Formula & Symmetry & Theory & Formation enthalpy [eV per atom] \\
\hline
gallium aluminum sulfide GaAlS$_2$ & P3m1 & rev-vdW-DF2 & -0.82 \\
copper tantalum sulfide Cu$_2$Ta$_3$S$_6$ & Cmcm & optB86b-vdW & -0.96 \\
SrIrAl3 & I4mm & r2SCAN & -0.55 \\
Hg3Ge & R-3m & PBE & 0.13 \\